Computed values

hybrid DFT (HSE06) run on Al9Sb8N (space group P1) finished: calculated E_gap = 0.90 eV
DFT (r2SCAN) run on ZrFe2Si2 (105) (space group I4/mmm), spin polarisation off finished: work function Φ = 4.39 eV
DFT (r2SCAN) run on cuprite (Cu2O), (110) surface finished: specific surface energy = 0.99 J/m^2
r²SCANh run on chalcopyrite MgSnAs2 finished: volume = 27.4 Å^3/atom
DFT (r2SCAN) run on Nb15VN20 (space group Cm) finished: bulk elastic modulus = 280 GPa
DFT (r2SCAN) run on Li2ZrO3 (001) (space group C2/m) finished: specific surface energy = 0.67 J/m^2
DFT (r2SCAN) run on zincospiroffite (Zn2Te3O8), (001) surface finished: specific surface energy = 0.38 J/m^2
an optimally tuned hybrid (PBE-based) run on La2Be2GeO7 (space group P-421m) finished: tuned fraction of short-range exact exchange = 27.6 %, spatial spread of the Wannier orbital on which the hybrid functional is tuned = 1.32 Å²